First-principles data

Formula, System, Method, Remark, Barrier height [eV], "Ea,rev (from adsorbed products) [eV]"
otherwise clean silicon (001)-(2×1) surface, "reaction CH3* + H* → CH4(g) (recombinative desorption) at the two atoms of one dimer (Si-CH3 and Ge-H), slab model with a 2.36 nm² lateral cell", RPBE//r2SCAN+rVV10, r2SCAN+rVV10 missed its lab check on barriers; a higher saddle may lie on the way; other bonds change too; the surface rearranged as it relaxed, 2.14, 1.26